Simulation summary

With r2SCAN, we obtain for W (Im-3m) a K0 of 320 GPa. In experiments on W (Im-3m), the bulk modulus is 310 GPa (soft).